Computed values

[MACE-MPA-0 (machine-learned potential)] trigonal As1 In6 N1 P4 (P3m1, #156): lowest optical phonon at the zone centre (negative if imaginary) = 30.71 cm⁻¹
[mBJ] BaMg3Ge8O20 (Pm): electron effective mass = 0.40 electron masses